First-principles data

DFT-HSE06 run on Hf3N4 (C2/m) finished: electronic part of the relative permittivity (εel) = 7.68, n = 2.77, optical anisotropy Δn = 0.255, sub-bandgap reflectance = 0.221, electronic polarizability αe = 15.1 Å³ per formula unit
DFT-r2SCAN run on Ba₂InO₃Cl (P4/nmm), at 300 K finished: κL along a in a single 100 nm grain = 2.2 W/(m K), intragrain lattice thermal conductivity along b for a grain size of 100 nm = 2.2 W/(m K), grain-interior phonon thermal conductivity parallel to c at 100 nm grain size = 0.72 W/(m K)
HSE06 + SOC run on Ba(IO₃)₂ (C2/c), n-type carriers finished: S at carrier concentration 1e+18 cm⁻³ and T = 300 K = -601 μV K⁻¹, S at carrier concentration 1e+19 cm⁻³ and T = 300 K = -404 μV K⁻¹, S at carrier concentration 1e+20 cm⁻³ and T = 300 K = -215 μV K⁻¹, S at carrier concentration 1e+21 cm⁻³ and T = 300 K = -63 μV K⁻¹
DFT-r2SCAN run on monoclinic wolframite-type CuWO₄, at 300 K finished: median mean free path (MFP) of heat-conducting phonons = 31 nm, median group velocity of heat-carrying phonons = 2.7 km/s, median phonon scattering time for heat-carrying modes = 10 ps
DFT-r2SCAN run on ZnMnGa₄S₈ (C2) finished: average on-site force constant of Zn = 102 N/m, average on-site force constant of Mn = 119 N/m, average on-site force constant of Ga = 185 N/m, average on-site force constant of S = 152 N/m
DFT-r2SCAN run on YCuSeS (P3m1) finished: mean longitudinal optical phonon energy = 31 meV
HSE06 + SOC run on ordered In₀.₅Ga₀.₅As₀.₅P₀.₅ (R3m), positive charge carriers (holes) finished: S at carrier concentration 1e+18 cm⁻³ and T = 300 K = 345 μV K⁻¹, S at carrier concentration 1e+19 cm⁻³ and T = 300 K = 175 μV K⁻¹, S at carrier concentration 1e+20 cm⁻³ and T = 300 K = 84 μV K⁻¹, S at carrier concentration 1e+21 cm⁻³ and T = 300 K = 28 μV K⁻¹
DFT-r2SCAN run on FeSb₂O₆ (P4₂/mnm) finished: net magnetic moment μ = 0.46 μB/atom
r²SCAN + SOC run on LaRh₃Si₂ (P6/mmm), n-type carriers (remark: The undoped crystal's own electrons and holes change the coefficient by 10 μV/K or more up to 10²¹ per cm³ at 300 K, up to 10²¹ at 600 K and up to 10²¹ at 900 K, and the second set's often at heavier doping and lower temperature too. Those values, of which some even have their sign reversed, hang on the overlap, and on giving electrons and holes the same relaxation time) finished: S at carrier concentration 1e+18 cm⁻³ and T = 600 K = 0 μV K⁻¹, S at carrier concentration 1e+19 cm⁻³ and T = 600 K = 0 μV K⁻¹, S at carrier concentration 1e+20 cm⁻³ and T = 600 K = 0 μV K⁻¹, S at carrier concentration 1e+21 cm⁻³ and T = 600 K = -3 μV K⁻¹
HSE06 + SOC run on Ag3CuIn4Te8 (P-4), electrons finished: S at carrier concentration 1e+18 cm⁻³ and T = 300 K = -181 μV K⁻¹, S at carrier concentration 1e+19 cm⁻³ and T = 300 K = -60 μV K⁻¹
r²SCAN+rVV10 run on GaSiPS (P3m1), at 300 K finished: median group velocity vg of the heat carriers in the direction of maximum thermal conductivity = 2.7 km/s, median τph (heat carriers, highest-κ direction) = 52 ps
r²SCAN+U run on MnBO₃ (C2/c), at 600 K finished: median group velocity vg of the heat carriers in the direction of maximum thermal conductivity = 3.2 km/s, median τph (heat carriers, highest-κ direction) = 2.2 ps
r²SCAN+rVV10 run on SrV₂F₁₂ (P-4m2) finished: V–F nearest-neighbor distance = 1.71 angstrom, Sr–F nearest-neighbor distance = 2.63 angstrom
r²SCAN+rVV10 run on BiS2 (C2/m), at 300 K finished: 100 × F_cubic/F_harmonic at classical thermal displacements = 20, percentage contribution of four-phonon processes to the scattering of heat-carrying phonons = 12, percentage contribution of tunneling to thermal conductivity = 8
r²SCAN+rVV10 run on ZnBeTe₂ (Pmc2₁), at 300 K finished: lattice component of thermal conductivity (κl) = 17 W/(m K), lattice thermal conductivity κl in the absence of isotopic disorder = 18 W/(m K), phonon thermal conductivity κph in grains of size 100 nm = 7.0 W/(m K), lattice contribution to the thermal diffusivity = 11 mm²/s, volumetric heat capacity at constant volume = 1.48 MJ/(m³ K), specific-heat-weighted anharmonic phonon linewidth in percent of frequency = 0.55
r²SCAN+U and HSE06 run on LaTiSiO₅ (C2/c) finished: max. polar LO freq. = 982 1/cm
DFT-r2SCAN run on SrAl₂O₄ (C2) finished: electronic part of the relative permittivity (εel) = 2.75, ionic dielectric constant ε_ion = 7.97, n = 1.66, optical anisotropy Δn = 0.021, sub-bandgap reflectance = 0.061, electronic polarizability αe = 8.49 Å³ per formula unit [observed: SrAl2O4 (P21): refractive index 1.649 (at 589 nm, least principal value)]
r²SCAN+rVV10 run on Ba2Mg2As2O (P63/mmc), at 300 K finished: κL along a in a single 100 nm grain = 3.0 W/(m K), intragrain lattice thermal conductivity along b for a grain size of 100 nm = 3.0 W/(m K), grain-interior phonon thermal conductivity parallel to c at 100 nm grain size = 2.0 W/(m K)
DFT-r2SCAN run on CaAgVO₄ (Pnma) finished: Fröhlich α (electrons) = 3.87, conduction-band polaron binding energy = 186 meV, polaron-renormalized electron effective mass = 4.2 m₀, valence-band Fröhlich constant = 4.49, h⁺ polaron binding energy = 212 meV, polaron-renormalised hole mass = 6.9 m₀
DFT-r2SCAN run on SrLaAlO4 (I4mm) finished: electronic part of the relative permittivity (εel) = 4.01, ionic dielectric constant ε_ion = 15.7, n = 2.00, optical anisotropy Δn = 0.017, sub-bandgap reflectance = 0.111, electronic polarizability αe = 10.6 Å³ per formula unit [observed: SrLaAlO4 (I4/mmm): refractive index 1.9865 (at 589 nm, greatest principal value); SrLaAlO4 (tetragonal, I4/mmm): electronic permittivity 4.2 (along c, infrared reflectance)]
r²SCAN + SOC run on Cs₂NaTlF₆ (Fm-3m), n-type carriers finished: S at carrier concentration 1e+18 cm⁻³ and T = 900 K = -609 μV K⁻¹, S at carrier concentration 1e+19 cm⁻³ and T = 900 K = -411 μV K⁻¹, S at carrier concentration 1e+20 cm⁻³ and T = 900 K = -220 μV K⁻¹, S at carrier concentration 1e+21 cm⁻³ and T = 900 K = -69 μV K⁻¹
DFT-r2SCAN run on LiSmCu₂P₂ (P-3m1) finished: phonon cutoff energy = 48 meV
HSE06 + SOC run on SrY₂Si₂S₈ (Cc), n-type carriers finished: S at carrier concentration 1e+18 cm⁻³ and T = 900 K = -761 μV K⁻¹, S at carrier concentration 1e+19 cm⁻³ and T = 900 K = -562 μV K⁻¹, S at carrier concentration 1e+20 cm⁻³ and T = 900 K = -364 μV K⁻¹, S at carrier concentration 1e+21 cm⁻³ and T = 900 K = -163 μV K⁻¹
DFT-r2SCAN run on In4GeS4 (Pa-3) finished: mean longitudinal optical phonon energy = 34 meV